Compound, Space group, Case, Theory, Remark, Result
gaseous CrF2, -, name: chromium difluoride, binary-encounter-Bethe (BEB) theory on G0W0 levels//ωB97X-D3(BJ), not checked against measurements, total electron-impact ionization cross section at 100 eV 6.30 Å²; total electron-impact ionization cross section at 200 eV 5.79 Å²; total electron-impact ionization cross section at 500 eV 3.87 Å²; total electron-impact ionization cross section at 1000 eV 2.48 Å²
Si-O cleavage by aqueous HF/HCl in a Si(OSiH3)3-OSiH3 cluster representing SiO2, -, "with 3 extra water molecules treated explicitly, 1 mol L⁻¹ preassembled etchant, via an associative pathway", r²SCAN-D4/SMD//B3LYP-D4, "this method missed its lab check; in ωB97M-V/SMD it lies below a neighboring minimum, so is no barrier from that side", "Gibbs energy of the second transition state relative to the separated reactants (H transfer, 25 °C) 58.3 kJ/mol"
polar orthorhombic (Pca21) Hf0.75Zr0.25O2 with Ti on 3.12% of the cation sites, -, "stress-free, one quasi-random Hf23Zr8TiO64 cell, uniform polarization reversal with oxygen crossing the cation planes, through Pbcm", GGA-PBEsol, not checked against measurements, "switching barrier 152.9 meV per formula unit; energy of the reversed state relative to the start, with the dopants left in place -0.4 meV per formula unit; spontaneous polarization (half the charge switched along c) 67.6 μC/cm²"
Si2CN4, Aea2, Re on C's site, r²SCAN, -, "distance from the Re atom to its nearest neighbour, N (charge +3) 1.70 Å; displacement of the Re atom from the lattice site (charge +3) 2.05 Å; distance from the Re atom to its nearest neighbour, N (charge +2) 1.72 Å; displacement of the Re atom from the lattice site (charge +2) 1.05 Å; distance from the Re atom to its nearest neighbour, N (charge +1) 1.72 Å; displacement of the Re atom from the lattice site (charge +1) 1.12 Å"
polar o-phase (Pca21) Hf0.5Zr0.5O2 (100) film with 4 layers of metal ions and vacuum on both sides, -, "polar axis: c, ordering: alternate Hf and Zr planes, adsorbate loading per face: 2 H2O per 26 Å²", one-shot HSE06 on r²SCAN+rVV10 orbitals and geometries, the same calculation in r2SCAN+rVV10 missed its lab check, "surface energy (mean of both faces, relative to the crystal and free H2O at 0 K) 0.01 J/m²"
monoclinic Ga2O3, -, "iron replacing gallium neighboring sulfur replacing oxygen, charge 0, spin 5/2, on the O site with 3 Ga at a mean 1.91 Å and the Ga site with 6 O at a mean 2.00 Å, about C1 symmetry, nucleus: O with 3 Ga at 1.88 to 2.10 Å and 1 Fe at 2.10 Å, 2.1 Å from the atom with the most spin", HSE, -, net p spin on the atom (in its PAW sphere) 0.069 electrons
4H-CSi, -, "aluminum replacing silicon neighboring a carbon self-interstitial, energetically preferred configuration in each charge state", r²SCAN, not checked against measurements, "relaxation volume (charge 0) 14.1 Å³; slope of the formation energy with tensile biaxial strain in the (001) plane (charge 0) -441 meV/%; slope of the formation energy with tensile strain under uniaxial stress along [100] (charge 0, minimum over orientations) -306 meV/%; slope of the formation energy with tensile strain under uniaxial stress along [100] (charge 0, maximum over orientations) -111 meV/%"
monoclinic HfO2, P21/c, "S on O's site next to Si on Hf's site, charge +1, spin 1/2, on the O site with 4 Hf at a mean 2.20 Å, about C1 symmetry, nucleus: O with 3 Hf at 2.04 to 2.14 Å, 5.04 Å from the atom with the most spin", HSE, this charge is never the stable one, isotropic ¹⁷O hyperfine coupling a -3.42 MHz; axial ¹⁷O hyperfine coupling b (A∥ = a + 2b) -3.12 MHz; quadrupole coupling eQVzz/h of ¹⁷O 0.79 MHz; field-gradient asymmetry η 0.53; net spin on the atom (in its Voronoi cell) 0.018 electrons; net s spin on the atom (in its PAW sphere) 0.001 electrons
gaseous Rh(hfac), -, name: (hexafluoroacetylacetonato)rhodium, binary-encounter-Bethe (BEB) theory on G0W0 levels//ωB97X-D3(BJ), not checked against measurements; a ground state's spin is unsure, "electron-impact ionization rate coefficient (Maxwellian electrons, kT = 2 eV) 5.3e-16 m³/s; electron-impact ionization rate coefficient (Maxwellian electrons, kT = 3 eV) 4e-15 m³/s; electron-impact ionization rate coefficient (Maxwellian electrons, kT = 5 eV) 2.6e-14 m³/s; electron-impact ionization rate coefficient (Maxwellian electrons, kT = 10 eV) 1.4e-13 m³/s"
bare AlN(10-10), -, "ordered monolayer of the phosphonic acid C6H2F5O3P (R-PO(OH)2 → RPO3H* + H*, R = pentafluorophenyl, H* on a surface anion), 3.24 molecules per nm², 2 per cell", r²SCAN+rVV10 on rev-vdW-DF2 geometries, "this kind of calculation missed its lab check; such changes were mostly too negative; protons moved, so the layer isn't quite the equation's product", "change in work function on coating (the step in the vacuum level, with no band bending) 2.40 eV"
"bare low-quartz SiO2(0001), reconstructed with surface siloxane bridges, plus 7.0 added HF per nm²", -, "recoil ejection of H2O from the surface, 1.44 nm² cell at 0 K, H2O (no covalent bonds to the surface, O 0.60 Å under the highest atom) kicked as a whole along the outward normal", r²SCAN molecular dynamics, not checked against measurements, outward kinetic energy left to the H2O once it has escaped (estimated after a recoil of 1.417 eV) 0.62 eV
amorphous In-Ga-Zn oxide (In:Ga:Zn = 2:1:2), -, "O vacancy (charge +1; the missing O was bonded to 2 Ga and 1 Zn; nearest metals Ga at 1.6 Å, Zn at 2.2 Å, Ga at 2.7 Å, Zn at 2.9 Å and Ga at 3.4 Å)", HSE, not checked against measurements; a learned potential made the glass, energy relative to the mean of the two neighbouring charge states (positive if this form is never stable) 1.09 eV
the reaction Si2H6* → SiH3SiH2* + H* on Si-terminated Mo3Si(110) precovered with 3.0 CO per nm², -, 1.35 nm² cell, optB88-vdW//rev-vdW-DF2, the same calculation in rev-vdW-DF2 missed its lab check on clean surfaces' barriers; an adsorbate has partly split; the saddle has no imaginary mode on a rigid slab, activation barrier from the adsorbed reactant 0.17 eV; reverse activation barrier from the separately adsorbed products 0.45 eV
pristine Ge(100) in the p(2×2) asymmetric-dimer structure, -, "band of the skeletal bend at Ge bonded to three Ge and N (one mode per cell) at the reacting site after the step Hf(NEtMe)4 → Hf(NEtMe)3* + NEtMe*, lateral cell size 1.3 nm²", GGA-PBEsol, not checked against measurements; another conformer than in r2SCAN+rVV10; the product may have lower forms, "infrared intensity (per cell, field normal to the surface) 0.1 km/mol"
elementary step SiFI3* → SiFI2* + I* on the Si-terminated (210) surface of HfSi (cell with b < c < a), -, -, rev-vdW-DF2, "this method missed its lab check; an adsorbate has partly split; it probably has a faster way to split; no saddle, as the path falls straight to the products", energy of the proposed path's top above the adsorbed reactant 0.04 eV
amorphous Ga-Zn oxide (Ga:Zn = 2:1), -, "Ga atom (neighbours O at 1.82, 1.86, 1.90 and 1.94 Å; nearest metal Ga at 3.13 Å; 3.87 Å from the defect) at an O vacancy holding one H (charge 0; as H on metal; the missing O was bonded to 2 Ga and 2 Zn; nearest metals Ga at 1.8 Å, Ga at 2.0 Å, Zn at 2.1 Å, Zn at 2.7 Å and Zn at 2.8 Å)", HSE06 on r²SCAN geometries, not checked against measurements; a learned potential made the glass; this method's Ga and In couplings were 30 to 70% too small in two measured radicals; the isotropic part lacks core polarization; this form is never the stable one in HSE06, isotropic ⁶⁹Ga hyperfine coupling 194 MHz; principal ⁶⁹Ga hyperfine value (smallest in size) 189 MHz; principal ⁶⁹Ga hyperfine value (middle in size) 190 MHz; principal ⁶⁹Ga hyperfine value (largest in size) 202 MHz